At the PBEsol+DMFT level, Mo replacing Zr (Mo(Zr)) (next to 3 C and 3 N) in trigonal Zr2TiCN2 in P3m1, No. 156 (Mo doping level: 12.5%) shows a maximum long-time d-shell magnetic moment in the paramagnetic phase of 0.093 μ_B and a maximum short-time (τ = 0) d-shell moment of 1.726 μ_B. At the PBEsol+DMFT level, monoclinic Rb2MnCu2Te4 in C2/m, No. 12 shows a maximum long-time d-shell magnetic moment in the paramagnetic phase of 3.786 μ_B and a maximum short-time (τ = 0) d-shell moment of 3.903 μ_B. At the PBEsol+DMFT level, monoclinic Co2PtNi6 in C2/m, No. 12 shows a maximum long-time d-shell magnetic moment in the paramagnetic phase of 1.265 μ_B, a maximum short-time (τ = 0) d-shell moment of 1.755 μ_B and a quasiparticle mass renormalization of 2.566. At the PBEsol+DMFT level, monoclinic VSn4Se10 in C2/m, No. 12 shows a maximum long-time d-shell magnetic moment in the paramagnetic phase of 1.403 μ_B, a maximum short-time (τ = 0) d-shell moment of 2.138 μ_B and a quasiparticle mass renormalization of 1.964. According to PBEsol+DMFT, C replacing N (C(N)) (site 3 of 6) in trigonal Zr3Ti2NbN6 in P3m1, No. 156 (C doping level: 4.17%) has a maximum long-time d-shell magnetic moment in the paramagnetic phase of 0.121 μ_B and a maximum short-time (τ = 0) d-shell moment of 1.611 μ_B. At the PBEsol+DMFT level, the (110) surface of orthorhombic ScInMnSe3 in Cmcm, No. 63 (film 11.1 angstroms in thickness) (remark: not the ground state) shows a maximum long-time d-shell magnetic moment in the paramagnetic phase of 4.250 μ_B and a maximum short-time (τ = 0) d-shell moment of 4.316 μ_B. At the PBEsol+DMFT level, Ni replacing In (Ni(In)) (site 2 of 2) in ε-indium monoselenide in P-6m2, No. 187 (sublattice concentration 1/16) shows a maximum long-time d-shell magnetic moment in the paramagnetic phase of 0.727 μ_B and a maximum short-time (τ = 0) d-shell moment of 1.058 μ_B. At the PBEsol+DMFT level, rhombohedral Ni3InC in R-3m, No. 166 shows a maximum long-time d-shell magnetic moment in the paramagnetic phase of 0.039 μ_B and a maximum short-time (τ = 0) d-shell moment of 1.022 μ_B. At the PBEsol+DMFT level, Co replacing Mg (Co(Mg)) (4-fold site) in β′-Mg9Si5 (sublattice concentration 1/18) shows a maximum long-time d-shell magnetic moment in the paramagnetic phase of 0.347 μ_B and a maximum short-time (τ = 0) d-shell moment of 1.391 μ_B. At the PBEsol+DMFT level, the (10-10) surface of CoAgAl2 in P-3m1 (9.8 Å film) shows a maximum long-time d-shell magnetic moment in the paramagnetic phase of 0.494 μ_B, a maximum short-time (τ = 0) d-shell moment of 1.436 μ_B and a quasiparticle mass renormalization of 1.673. According to PBEsol+DMFT, the (10-10) surface of hexagonal Sc3RuGa2Al3 in P-62m, No. 189 (film 5.7 angstroms in thickness) has a maximum long-time d-shell magnetic moment in the paramagnetic phase of 0.069 μ_B, a maximum short-time (τ = 0) d-shell moment of 1.422 μ_B and a quasiparticle mass renormalization of 1.008. At the PBEsol+DMFT level, cubic CrIr3 in Pm-3m, No. 221 shows a maximum long-time d-shell magnetic moment in the paramagnetic phase of 1.082 μ_B and a maximum short-time (τ = 0) d-shell moment of 2.305 μ_B.